{"compound": "ZrB12(111) [Fm-3m] covered by PrMg2(111) [Fd-3m]", "method": "r2SCAN+rVV10", "remark": "the work of separation and contact potential missed their lab checks", "CPD [eV]": -1.54}
{"compound": "Fd-3m LaNi2(111) on Pmmn TaNi3(100)", "method": "r2SCAN+rVV10", "CPD [eV]": -1.78}